With r2SCAN, we obtain for HfN5Nb4 (I4/m) a lattice constant a of 7.094 Å and a lattice constant c of 4.370 Å.

Calculations on a substitutional tantalum impurity at the molybdenum site (Ta(Mo)) in MoO4Sr (P21/c) (1 of 4 replaced) with HSE06 yield a lattice constant a of 7.233 Å, a lattice constant b of 7.418 Å, a lattice constant c of 8.711 Å, a mean distance from the doped site to its 4 nearest neighbours of 1.883 Å and a change in volume per atom of 2.577 %.

With r2SCAN, we obtain for a substitutional silicon impurity at the arsenic site (Si(As)) (6-fold site) in As2BaCdSr (Cmc21) (1 of 12 replaced) a lattice constant a of 4.560 Å, a lattice constant b of 17.65 Å, a lattice constant c of 7.623 Å, a mean distance from the doped site to its 6 nearest neighbours of 3.049 Å and a change in volume per atom of 0.112 %.

Calculations on V2Ru (I4/mmm) with r2SCAN yield a lattice constant a of 2.960 Å and a lattice constant c of 9.032 Å.

Calculations on Co4IrPt (C2) with PBEsol yield a lattice constant a of 4.464 Å, a lattice constant b of 7.739 Å, a lattice constant c of 4.415 Å, a density of 14.39 g/cm³, a mean distance to the nearest neighbour of 2.516 Å and a mean distance from Pt to its 12 nearest neighbours of 2.577 Å.

With r2SCAN, we obtain for a substitutional bismuth impurity at the lead site (Bi(Pb)) in HgNaPbSb (F-43m) (x_Bi = 6.25%) a lattice constant a of 7.691 Å, a mean distance from the doped site to its 8 nearest neighbours of 3.306 Å and a change in volume per atom of -0.194 %.

Calculations on a substitutional hafnium impurity at the gold site (Hf(Au)) in Au3Cu (Pm-3m) (x_Hf = 3.7%) with r2SCAN yield a lattice constant a of 4.018 Å, a mean distance from the doped site to its 12 nearest neighbours of 2.831 Å and a change in volume per atom of 0.605 %.

With r2SCAN, we obtain for F6GaPd (P-1) a lattice constant a of 4.926 Å, a lattice constant b of 4.938 Å, a lattice constant c of 5.307 Å, a density of 4.971 g/cm³, a mean distance to the nearest neighbour of 1.898 Å and a shortest distance between two atoms of 1.840 Å.

Calculations on a substitutional nitrogen impurity at the oxygen site (N(O)) (site 1 of 2) in Na5NpO6 (C2/m) (1 of 18 replaced) with PBEsol yield a lattice constant a of 5.813 Å, a lattice constant b of 9.952 Å, a lattice constant c of 5.755 Å, a mean distance from the doped site to its nearest neighbour of 1.924 Å and a change in volume per atom of 0.517 %.

Calculations on a substitutional gallium impurity at the silicon site (Ga(Si)) (9-fold site) in Nb5Si3 (Fmmm) (1 of 12 replaced) with r2SCAN yield a lattice constant a of 9.325 Å, a lattice constant b of 9.326 Å, a lattice constant c of 11.90 Å, a mean distance from the doped site to its 9 nearest neighbours of 2.625 Å and a change in volume per atom of 0.432 %.

With r2SCAN, we obtain for a substitutional hafnium impurity at the zirconium site (Hf(Zr)) (site 1 of 2) in C7Ta4Zr3 (C2/m) (1 of 9 replaced) a lattice constant a of 5.582 Å, a lattice constant b of 3.222 Å, a lattice constant c of 18.53 Å, a mean distance from the doped site to its 6 nearest neighbours of 2.310 Å and a change in volume per atom of -0.202 %.

With r2SCAN, we obtain for a substitutional antimony impurity at the selenium site (Sb(Se)) in a sheet of Se6Sn2Zr (1 of 24 replaced) a lattice constant a of 6.756 Å, a height between the outermost atoms of 4.013 Å and a change in area per atom of 2.320 %.

With r2SCAN, we obtain for CoPTa4 (P4/mcc) a lattice constant a of 6.111 Å, a lattice constant c of 4.964 Å, a density of 14.58 g/cm³, a mean distance to the nearest neighbour of 2.536 Å and a shortest distance between two atoms of 2.482 Å.

With r2SCAN, we obtain for ordered In0.75Ga0.25N (Cm) a lattice constant a of 23.17 Å, a lattice constant b of 3.448 Å and a lattice constant c of 6.001 Å.

Calculations on AuAg4Al (Cmmm) with r2SCAN yield a lattice constant a of 3.921 Å, a lattice constant b of 12.76 Å, a lattice constant c of 4.048 Å, a density of 10.75 g/cm³, a mean distance to the nearest neighbour of 2.818 Å and a shortest distance between two atoms of 2.818 Å.

With r2SCAN, we obtain for beryllium at a substitutional site (Be(Si)) in Si (Ia-3) (1 of 64 replaced) a lattice constant a of 6.629 Å, a mean distance from the doped site to its 4 nearest neighbours of 2.279 Å and a change in volume per atom of -0.816 %.

With r2SCAN, we obtain for a substitutional lutetium impurity at the silver site (Lu(Ag)) in stannite Ag2S4SnZn (1 of 8 replaced) a lattice constant a of 5.592 Å, a lattice constant c of 12.06 Å, a mean distance from the doped site to its 4 nearest neighbours of 2.557 Å and a change in volume per atom of 2.812 %.

With r2SCAN, we obtain for MoO8SiY2 (C2) a lattice constant a of 7.121 Å, a lattice constant b of 11.00 Å and a lattice constant c of 5.036 Å.

Calculations on ordered Hf0.5Ti0.5S1.5Se0.5 (P-1) with r²SCAN+D3(BJ) yield a lattice constant a of 3.558 Å, a lattice constant b of 6.163 Å and a lattice constant c of 12.32 Å.

With r2SCAN, we obtain for a substitutional chlorine impurity at the selenium site (Cl(Se)) (next to 3 Cd and 1 Ga) in AgCd2GaS2Se2 (Cm) (1 of 8 replaced) a lattice constant a of 14.94 Å, a lattice constant b of 4.162 Å, a lattice constant c of 7.179 Å, a mean distance from the doped site to its 4 nearest neighbours of 2.790 Å and a change in volume per atom of 0.605 %.

Calculations on ordered Rb0.5Na2.5As (Immm) with HSE06 yield a lattice constant a of 4.990 Å, a lattice constant b of 8.948 Å, a lattice constant c of 11.48 Å, a density of 2.270 g/cm³, a mean distance to the nearest neighbour of 3.022 Å and a shortest distance between two atoms of 2.826 Å.

With HSE06, we obtain for MgN2Ti (R-3m) a lattice constant a of 2.999 Å, a lattice constant c of 14.91 Å, a density of 4.297 g/cm³, a mean distance to the nearest neighbour of 2.101 Å and a shortest distance between two atoms of 2.069 Å.

With PBEsol, we obtain for a substitutional iron impurity at the tin site (Fe(Sn)) in CoMn2Sn (F-43m) (x_Fe = 25%) a lattice constant a of 5.835 Å, a mean distance from the doped site to its 8 nearest neighbours of 2.372 Å and a change in volume per atom of -4.114 %.

With r2SCAN, we obtain for N3Nb2Ti (P-6m2) a lattice constant a of 2.936 Å, a lattice constant c of 8.425 Å, a density of 7.279 g/cm³, a mean distance to the nearest neighbour of 2.193 Å and a shortest distance between two atoms of 2.175 Å.

With r²SCAN+D3(BJ), we obtain for a substitutional gallium impurity at the tin site (Ga(Sn)) in Pt2Se8SnTi (P3m1) (1 of 4 replaced) a lattice constant a of 3.713 Å, a lattice constant c of 22.21 Å, a mean distance from the doped site to its 6 nearest neighbours of 2.595 Å and a change in volume per atom of -2.478 %.

With r²SCAN+rVV10, we obtain for a substitutional chromium impurity at the molybdenum site (Cr(Mo)) (next to 4 S and 2 Se) in ordered MoVS1.5Se2.5 (Pm) (1 of 4 replaced) a lattice constant a of 5.658 Å, a lattice constant b of 3.258 Å, a lattice constant c of 12.60 Å, a mean distance from the doped site to its 6 nearest neighbours of 2.408 Å and a change in volume per atom of 0.300 %.

Calculations on SnSiGe2 (Pmm2) with r2SCAN yield a lattice constant a of 4.121 Å, a lattice constant b of 8.261 Å and a lattice constant c of 11.68 Å.

Calculations on Au2PtZn (P4mm) with r2SCAN yield a lattice constant a of 2.884 Å and a lattice constant c of 7.646 Å.

Calculations on MgO4V2 (I41/amd) with r2SCAN (remark: not the ground state) yield a lattice constant a of 5.934 Å and a lattice constant c of 8.389 Å.

Calculations on Al substituting for Co (site 2 of 3) in Ti2Co3Sn2 (R3m) (1 in 12) with r2SCAN yield a lattice constant a of 4.265 Å, a lattice constant c of 20.71 Å, a mean distance from the doped site to its 11 nearest neighbours of 2.769 Å and a change in volume per atom of 2.564 %.

Calculations on Na substituting for Ta in α-Ta2C (P-3m1) (1 in 18) with r2SCAN yield a lattice constant a of 3.118 Å, a lattice constant c of 4.953 Å, a mean distance from the doped site to its 3 nearest neighbours of 2.350 Å and a change in volume per atom of 0.767 %.

Calculations on Ru substituting for Fe in FeSb4 (C2) (1 in 6) with r2SCAN yield a lattice constant a of 6.050 Å, a lattice constant b of 12.23 Å, a lattice constant c of 6.593 Å, a mean distance from the doped site to its 6 nearest neighbours of 2.635 Å and a change in volume per atom of 0.991 %.